Simulation summary

According to r²SCAN+D3(BJ), trigonal ordered In0.5Al0.5Sb (P3m1, No. 156) has a Debye temperature ΘD from the average sound velocity of 241.5 K. At the r2SCAN level, tetragonal ordered Ge0.75Si0.25 (P-4m2, No. 115) shows a Debye temperature ΘD from the average sound velocity of 418.4 K. According to r2SCAN, hexagonal YGa2 (P6/mmm, No. 191) has a Debye temperature ΘD from the average sound velocity of 386.2 K. Measurements on MgB2 (P6/mmm) find a Debye temperature of 750 K (calorimetric, from zero-field background analysis, specific heat). According to PBE, hexagonal MgB2 has a Debye temperature ΘD from the average sound velocity of 1037 K. According to PBEsol, GaAlAsSb (P3m1) has a Debye temperature ΘD from the average sound velocity of 301.8 K. According to PBEsol, trigonal InAl2P3 (P3m1, No. 156) has a Debye temperature ΘD from the average sound velocity of 414.6 K. At the PBEsol level, orthorhombic TaVN2 (Pmm2, No. 25) shows a Debye temperature ΘD from the average sound velocity of 735.7 K. According to PBE, orthorhombic ordered Si0.5Ge0.5O2 (Cmmm, No. 65) has a Debye temperature ΘD from the average sound velocity of 880.8 K. Experiment gives Ni (Fm-3m) a Debye temperature of 375 K (coarse-grained). At the LDA level, cubic Ni (Fm-3m, No. 225) shows a Debye temperature ΘD from the average sound velocity of 523.6 K. At the PBE level, rhombohedral Na3SI (R3, No. 146) (lattice parameters set to Ag3SI values) shows a Debye temperature ΘD from the average sound velocity of 221.4 K. At the r2SCAN level, monoclinic ordered PbZr0.5Ti0.5O3 (Cm, No. 8) shows a Debye temperature ΘD from the average sound velocity of 315.5 K. At the SevenNet-l3i5 (machine-learned potential) level, orthorhombic BC2P (Pmm2, No. 25) (remark: doubtful: it relaxed to a cell whose proportions differ from the given one's by over 8%) shows a Debye temperature ΘD from the average sound velocity of 1123 K. According to PBEsol, trigonal ordered Cd0.25Zn0.75S0.75Se0.25 (P3m1, No. 156) has a Debye temperature ΘD from the average sound velocity of 283.7 K. According to PBEsol, monoclinic NaOH has a Debye temperature ΘD from the average sound velocity of 379.1 K. At the PET-MAD-S 1.6 (machine-learned potential) level, trigonal NbMo3N4 (P-3m1, No. 164) shows a Debye temperature ΘD from the average sound velocity of 679.6 K. At the SevenNet-0 (machine-learned potential) level, GeSn5N8 (Pm) shows a Debye temperature ΘD from the average sound velocity of 329.7 K. At the PBE level, trigonal ScAlP2 (P3m1, No. 156) shows a Debye temperature ΘD from the average sound velocity of 321.1 K. At the PBEsol level, tetragonal Pd3Cu (I4/mmm, No. 139) shows a Debye temperature ΘD from the average sound velocity of 310.9 K. At the rev-vdW-DF2 level, tetragonal Al2Pb (I4/mmm, No. 139) (remark: doubtful: it relaxed to a cell whose proportions differ from the given one's by over 8%) shows a Debye temperature ΘD from the average sound velocity of 103.5 K. At the PET-MAD-S 1.6 (machine-learned potential) level, In3PAs2 (Imm2) shows a Debye temperature ΘD from the average sound velocity of 243.2 K. According to r2SCAN, tetragonal Ba8As4OH2 (I4/mmm, No. 139) has a Debye temperature ΘD from the average sound velocity of 211.4 K. According to PBE, orthorhombic Pb3Hf3N8 (Imm2, No. 44) (lattice parameters set to Zr3Hf3N8 values) has a Debye temperature ΘD from the average sound velocity of 344.3 K. At the r²SCAN+rVV10 level, tetragonal ZrGeO4 (I-4m2, No. 119) shows a Debye temperature ΘD from the average sound velocity of 493.6 K. According to PET-MAD-S 1.6 (machine-learned potential), monoclinic In4AlBPAs5 (Cm, No. 8) has a Debye temperature ΘD from the average sound velocity of 289.1 K.